Within r2SCAN + one-dimensional multiphonon theory with HSE06 coupling, a Rh atom occupying a Hf lattice site in baddeleyite-type hafnium oxide (overall spin moment 3 μB when the defect charge is +2, 2 μB when it is +1) (remark: the same atoms are lower as another defect; the spin is unsure; one charge would lose its carrier to a band; the host also self-traps holes; such values missed their lab check badly, and real capture can be far faster) is found to have a hole capture cross section by direct multiphonon emission at room temperature for the defect in charge state +1 of 1.1e-22 cm².